Simulation summary

1. Pb3In2Zn2P4 (P-3m1): AM05 average DOS within approximately ±0.4 eV of the Fermi level 0.288 states/eV per atom
2. HfZrTaO6 (I4mm): AM05 average DOS within approximately ±0.4 eV of the Fermi level 0.463 states/eV per atom